First-principles data

## hexagonal GaN, fluorine at an interstitial site adjacent to a manganese-on-gallium substitution (Fᵢ–Mn_{Ga}), charge -1, spin 2, about Cs symmetry, nucleus: Ga with 4 N at 1.94 to 1.96 Å, 3.2 Å from the atom with the most spin
r2SCAN on HSE06 geometries results
remark: the isotropic part lacks core polarization; in a test radical the isotropic part was over 25% off the all-electron value
isotropic hf interaction constant a of ⁶⁹Ga: 20.6 MHz
⁶⁹Ga anisotropic hyperfine parameter b (A∥ = a + 2b): 1.23 MHz